Calculated properties

We ran HSE06 on r2SCAN geometries on an O atom (bonded to 2 Ga and 1 Zn; 2.88 Å from the defect) at an O vacancy (charge 0; the missing O was bonded to 3 In and 1 Ga; nearest metals In at 2.2 Å, Ga at 2.2 Å, In at 2.4 Å, In at 2.8 Å and In at 3.0 Å) in InGaZnO4 in a low-density amorphous state at 5.53 g/cm³ (remark: such values missed their lab check; a learned potential made the glass) and found that its ¹⁷O C_Q is 4.94 MHz.
We ran DFT-r2SCAN on an O atom (bonded to 3 In and 1 Zn; 3.20 Å from the defect) at interstitial H (charge -1; as a hydroxyl; nearest metals In at 2.6 Å, In at 2.7 Å, In at 3.0 Å, In at 3.0 Å and In at 3.1 Å) in amorphous In-Ga-Zn-O (In:Ga:Zn = 3:1:2) (remark: such values missed their lab check; a learned potential made the glass; the structure isn't a minimum in HSE06; it may ionize in a larger cell; metals trap two of the electrons, and in HSE06 such forms are almost never as stable as charge +1; includes a lasting rearrangement of the glass) and found that its ¹⁷O C_Q is 2.37 MHz and its EFG tensor asymmetry is 0.40.
When an O atom (bonded to 2 Ga and 2 Zn; 2.79 Å from the defect) at an O vacancy holding two H (charge +2; as one H on metal and a hydroxyl; the missing O was bonded to 1 Ga and 3 Zn; nearest metals Ga at 1.7 Å, Zn at 2.1 Å, Zn at 2.2 Å, Zn at 2.7 Å and Ga at 3.0 Å) in amorphous In-Ga-Zn-O (In:Ga:Zn = 1:3:2) is calculated with HSE06 on r2SCAN geometries (remark: such values missed their lab check; a learned potential made the glass; includes a lasting rearrangement of the glass), the ¹⁷O C_Q is 2.23 MHz.
We ran LAK on r2SCAN geometries on an O atom (bonded to 1 In and 2 Ga; 2.83 Å from the defect) at an O vacancy holding one H (charge +1; as H on metal; the missing O was bonded to 2 In and 2 Ga; nearest metals Ga at 2.0 Å, In at 2.1 Å, Ga at 2.3 Å, In at 2.7 Å and Ga at 3.3 Å) in amorphous In-Ga oxide (In:Ga = 3:1) (remark: such values missed their lab check; a learned potential made the glass) and found that its ¹⁷O C_Q is 4.50 MHz.